Simulation summary

Q: What does r2SCAN+rVV10 give for initially bare Pt(111), after adsorbing 3.7 Br per nm² (0.80 nm² cell) (remark: from a provisional projection; r2SCAN+rVV10's magnetism here may be an artefact)?
A: The ⟨ICOHP⟩ of intact Pt–Pt back bonds, before modification, surface Pt sites taking up 1 added Br is -1.08 eV and the back-bond strength as mean ICOHP after modification, intact Pt–Pt bonds of surface Pt bonded to 1 added Br is -1.03 eV.

Q: What does r2SCAN+rVV10 give for the reaction Hf* + 4 F* + 3 CH4(g) → Hf vacancy + HfF(CH3)3(g) + 3 HF(g) at a top Hf atom (originally bonded to 5 F and 1 O) on a-HfO2 surface, F surface density 6.7 nm⁻² (1.19 nm² cell) (remark: this method missed its lab check on which materials etch; one patch of a glass that a learned potential made; the surface is metastable, as it has a lower form)?
A: The overall reaction energy per removed atom is 11.55 eV.

Task: estimate the rev-vdW-DF2 result for the decomposition of chemisorbed or physisorbed SiH2F2 to surface-bound SiHF2 and H on Co/Si-terminated CoSi(100) (remark: not checked against measurements).
Answer: reaction energy for separately adsorbed reactants and products -0.20 eV

Q: What does r2SCAN+rVV10 give for a C atom (bonded to 2 H, C and Al; C-C 1.54 Å, C-Al 1.98 Å) of intact adsorbed Al(iBu)3 on low-cristobalite SiO2 (101) facet terminated by single silanols at 4.9/nm² (coverage 0.61 per nm²)?
A: The bond distance R(C–H) is 1.10 Å and the vertical offset Δz from the highest non-H atom of the pre-adsorption surface is 2.6 Å.

Q: What does r2SCAN ΔSCF on HSE06 geometries give for an O atom (bonded to 1 H at 0.99 Å and 2 Si at 1.74 to 1.88 Å; bonded to the added H; 1.1 Å into the amorphous SiO2 from the interface) at interstitial H (charge +1; 1.3 Å into the amorphous SiO2 from the interface) in a stack of SiO2/Si0.75Ge0.25(110) strained to Si (remark: atoms' shifts narrowly missed their lab check; one small model of the interface)?
A: The O 1s BE shift (reference: mean peak position inside the amorphous SiO2, defect absent) is 2.00 eV.

Q: What does RPBE give for S diffusion along the Σ5 (210)[001] symmetric tilt grain boundary in fcc Ag (remark: the same calculation in r2SCAN missed its lab check; may depend on the cell's width)?
A: The segregation energy referenced to the solute's lowest-energy site in bulk Ag (negative values favor segregation) is -0.51 eV.

Task: estimate the PBE0-D3(BJ)//ωB97X-D3(BJ) result for gas-phase H2O activation by Mo(CO)5 through oxidative addition to yield MoH(OH)(CO)5 (remark: the same calculation in ωB97M-V missed its lab check on activation energies).
Answer: activation enthalpy ΔH‡ at 298 K for the singlet pathway from isolated reactants 110.8 kJ mol⁻¹

Q: What does LDA give for (La, Ta) co-doped monoclinic Hf0.5Zr0.5O2 (P21/c) with 6.25% La and 6.25% Ta on the cation sites (stress-free, one quasi-random Hf14Zr14La2Ta2O64 cell) (remark: not checked against measurements)?
A: The relative energy (polar Pca2_1 phase = 0) is -24.2 meV per formula unit.